Compound & Symmetry & Theory & Result & measured \\
\hline
tetragonal AlPO$_4$ (aluminium phosphate) & P4/m, #83 & hybrid DFT (HSE06) & calculated lowest direct bandgap 6.23 eV & - \\
triclinic Ba$_2$Cl$_3$F$_{13}$ & P1, #1 & DFT (r2SCAN) & calculated lowest direct bandgap 3.91 eV & - \\
tetragonal SrI$_2$ (strontium iodide) & P4$_2$/mnm, #136 & DFT (r2SCAN) & calculated lowest direct bandgap 4.29 eV & - \\
CaRu2O6 & P-31m & hybrid DFT (HSE06) & calculated lowest direct bandgap 2.53 eV; volumetric mass density 4.93 g/cc; energy above the convex hull of competing phases -28 meV atom⁻¹ & - \\
orthorhombic YKGe & Pnma, #62 & hybrid DFT (HSE06) & calculated lowest direct bandgap 1.46 eV; calculated SOC-corrected band gap 1.46 eV & - \\
Fe3TiO6 & P1 & r2SCAN+U & calculated lowest direct bandgap 1.24 eV & - \\
zinc silicate-III & Pnma, #62 & hybrid DFT (HSE06) & calculated lowest direct bandgap 4.66 eV; volumetric mass density 4.20 g/cc; energy above the convex hull of competing phases 13 meV atom⁻¹ & Zn2SiO4 (willemite, R-3): band gap = 5.4 eV, density = 3.9 g/cm³ \\
rhombohedral Y$_{10}$O$_{10}$Te$_3$SCl$_2$ & R3m, #160 & hybrid DFT (HSE06) & calculated lowest direct bandgap 1.57 eV; calculated SOC-corrected band gap 1.20 eV & - \\
orthorhombic Mn$_2$Gd$_2$O$_7$ & Imma, #74 & r2SCAN+U & calculated lowest direct bandgap 1.50 eV & - \\
cubic V$_4$SiS$_8$ & F$\bar{4}$3m, #216 & DFT (r2SCAN) & calculated lowest direct bandgap 0.32 eV & - \\
monoclinic Li$_5$AsO & C2/m, #12 & hybrid DFT (HSE06) & calculated lowest direct bandgap 2.24 eV; calculated SOC-corrected band gap 2.07 eV & - \\
orthorhombic In$_4$As$_2$Se$_3$ & Imm2, #44 & r2SCAN+rVV10 & calculated lowest direct bandgap 0.45 eV & - \\
monoclinic Ir$_2$InO$_6$ & P2$_1$/m, #11 & hybrid DFT (HSE06) & calculated lowest direct bandgap 0.63 eV & - \\
tetragonal BeZnSi$_2$N$_4$ & I$\bar{4}$, #82 & hybrid DFT (HSE06) & calculated lowest direct bandgap 4.97 eV & - \\
tetragonal CuLi$_2$F$_6$ & P4$_2$/mnm, #136 & hybrid DFT (HSE06) & calculated lowest direct bandgap 2.02 eV & - \\
triclinic Al$_6$Ni$_2$O$_{11}$ & P$\bar{1}$, #2 & r2SCAN+U & calculated lowest direct bandgap 4.08 eV & - \\